r²SCAN predicts that a (10-12)-oriented Bi2Ba4O9 surface (P6_3/mmc) (remark: perhaps lowered by a distortion) has a surface energy of 0.68 J/m2. r²SCAN predicts that In4Nd3Li2 (Amm2) has a volume of 26.4 Å³/atom. r²SCAN predicts that a (0 1 3)-oriented Th2Si3 surface (Imm2) has a surface energy of 1.09 J/m2. r²SCAN predicts that a (1 1 2)-oriented PdRhLaGe2 surface (P4/nmm) has a surface energy of 1.14 J/m2.